First-principles data

Compound & Symmetry & Case & Functional & Result \\
\hline
CsRbSc6In6(NO2)2F40 & Pm & - & DFT (r2SCAN) & density 4.06 g/cm³; energy above competing phases 9 meV/atom \\
orthorhombic rubidium ferrite & Pna2$_1$ & - & DFT (r2SCAN) & magnetic moment 0.00 μB per atom \\
orthorhombic Hf$_2$VAu & Imm2 & - & DFT (r2SCAN) & formation energy -0.25 eV per atom \\
Zr8MnRu3O2 & R-3m & (20-25) surface & DFT (r2SCAN) & surface energy 2.00 J/m² \\